Calculated properties

With r2SCAN, we obtain for neutral V(N) in MnWN2 in P63/mmc (simulation box of 32 atoms) (remark: doubtful) a net spin moment of the cell of 37.68 μB.
Calculations on TiIrO4 in I41md with SevenNet-0 (machine-learned potential) yield a lowest optical phonon at the zone centre (negative if imaginary) of 104.3 cm⁻¹.
With HSE06, we obtain for a (110) thin film of MgZrZn2 (thickness of about 12 Å, with substitution of the outermost Mg by Ag) a calculated band gap of 0.00 eV.
With LDA, we obtain for C substituting for Si in B20 NiSi in P213 (1 in 16) (remark: doubtful: it includes the strain energy of another functional's geometry) a substitution energy of 3.94 eV.
With PBEsol, we obtain for Pd(Ni) in Ru2NiCu in P2/m (sublattice concentration 1/8) a lattice constant a of 4.494 Å, a lattice constant b of 2.599 Å, a lattice constant c of 4.516 Å, a mean distance from the doped site to its 12 nearest neighbours of 2.641 Å and a change in volume per atom of 0.997 %.
With PBEsol, we obtain for As(Al) in elpasolite Rb2NaAlF6 (sublattice concentration 1/4) a substitution energy of 6.58 eV.
With mBJ, we obtain for Cs5AuAsP in R3m a hole mass (harmonic mean over directions) of 0.941 m_e.
With r2SCAN, we obtain for PdPt3Sn8 in Pm-3m a volume of 22.8 Å³ per atom.
With HSE06, we obtain for a (110) film of CdSiSb2 (about 9 Å thick (on the ordered crystal's own axes), with As for the outermost Sb) an electron affinity of 4.28 eV.
Calculations on Bi substituting for Se in TaPtSe2Te2 in P-3m1 (1 in 8) with LDA (remark: doubtful: it includes the strain energy of another functional's geometry) yield a substitution energy of 0.49 eV.
With SOGGA, we obtain for YAlSi in I41md (remark: doubtful: it includes the strain energy of another functional's geometry) a formation energy of -0.66 eV per atom.
With HSEsol, we obtain for neutral V(Hf) (site 2 of 2) in Hf4ZnInN2 in P-6m2 (simulation box of 32 atoms) a density of states within about 0.4 eV of the Fermi level of 0.308 states/eV per atom.
Calculations on a neutral Ca vacancy in CaY3Ag4 in P4/mmm (32-atom cell, from the pure elements) with PET-OMAD-S (machine-learned potential) yield a formation energy of 2.13 eV.
Calculations on a neutral C vacancy in SnSi3C2Ge2 in Fmm2 (32-atom cell) with r2SCAN yield a mean outward shift of the defect site's first shell of neighbours of -0.219 Å.
With AM05, we obtain for Co3GaAl2In in C2/m a density of states within about 0.4 eV of the Fermi level of 0.597 states/eV per atom, a spin polarisation near the Fermi level of 0.08 % and a largest spin moment on one atom of 0.292 μB.
With r2SCAN+rVV10, we obtain for the (001) Pd2AsSe surface in P21/c (film thickness 14.2 Å) a calculated band gap of 0.00 eV.
Calculations on HfZr2Fe2Co7 in C2 with r2SCAN yield a mean distance from Co to its 6 nearest neighbours of 2.429 Å and a mean distance from Fe to its 6 nearest neighbours of 2.402 Å.
With PBEsol, we obtain for neutral V(Ti) (site 1 of 2) in Cr2Ti2NbN5 in I4mm (supercell size: 50 atoms, reference: pure elements) (remark: not the ground state) a formation energy of 3.19 eV.
With r2SCAN, we obtain for a neutral Nb-on-Ta antisite (site 2 of 3) in Ta5NbMo6 in Immm (24-atom cell, from the pure elements) a formation energy of 0.12 eV.
Calculations on the (11-20) UCu2P2 surface in P-3m1 (film thickness 7.7 Å) with HSE06 yield a magnetic moment of 0.40 μB per atom.
With rev-vdW-DF2, we obtain for the (11-20) Hf6CN2 surface in P-31m (film thickness 5.6 Å) a density of states within about 0.2 eV of the Fermi level of 1.111 states/eV per atom.
Calculations on Li2SrAsH in Cmcm with HISS yield an electron effective mass of 0.74 electron masses.
Calculations on the (101) surface of Hf4TaN4 in I4/m (11.4 Å film) with PBEsol yield a surface energy of 2.67 J/m².
Calculations on a (010) film of La3Pd3Ge (about 9 Å thick (on the ordered crystal's own axes), with Lu for the outermost La) with MS-B86bl yield a density of states within about 0.2 eV of the Fermi level of 0.671 states/eV per atom.